DFT results

cesium bismuth vanadium oxide CsBi₂VO₆ (Cc)
functional: r²SCAN+rVV10
cell volume per atom: 18 Å³/atom